* aqueous-phase ligand exchange equilibrium [Rh(H$_{2}$O)$_{6}$]³⁺ + NH$_{2}$OH ⇄ [Rh(NH$_{2}$OH)(H$_{2}$O)$_{5}$]³⁺ + H$_{2}$O, ligand, in any protonation state: hydroxylamine: r2SCAN-D4/SMD//B3LYP-D4 with no outer waters (remark: the same calculation in ωB97M-V/SMD missed its lab check; the method's mean absolute error on like measurements is 10.1 log units) log10 of the binding constant at 25 °C 13.2
* wurtzite GaN in P6$_{3}$mc, hexagonal, La atom occupying a Ga lattice site, q = +1, S = 1/2, no electron-phonon scattering, defect density 1e20 cm⁻³, orientational average: r2SCAN + T-matrix and Boltzmann transport (remark: this method missed its lab check on dopants that give free carriers; the defect's scattering is probably a little low; leaves out scattering by the defect's spin or reorientation; rough, as its electronic state depends on the k-points; sensitive to a small gap between the defect's levels) lattice thermal conductivity at 300 K (free paths limited by boundaries to 20 nm) 15.3 W/(m K), lattice thermal conductivity at 300 K (free paths limited by boundaries to 100 nm) 30.3 W/(m K), lattice thermal conductivity at 300 K (free paths limited by boundaries to 1000 nm) 45.7 W/(m K)